Computed values

DD-PBE0 on HSE06 geometries predicts that the C-O pair (C_Al–O_i) in corundum (Al2O3) (charge +2, spin 1/2, about C1 symmetry, nucleus: Al with 6 O at 1.79 to 2.10 Å, 1.93 Å from the atom with the most spin) has an e²qQ/h of ²⁷Al of 3.10 MHz and an atomic spin population (Voronoi partitioning) of -0.006 electrons.